Computed values

orthorhombic LaYMnRh2 in Pmmm, 1/1 superlattice by r²SCAN -> mean distance from La to its 15 nearest neighbours 3.350 Å